DD-RSH-CAM run on high-pressure clinoenstatite (MgSiO3) in C2/c, monoclinic, B incorporated on the Si sublattice, 1 out of 8 finished: calculated gap between filled and empty levels = 6.285 eV, net spin moment of the cell = 1 μB, largest spin moment on one atom = 0.781 μB
r²SCAN run on 2H-CuAlO2 in P63/mmc, Ta substituting for Cu, 25% Ta finished: calculated gap between filled and empty levels = 0.000 eV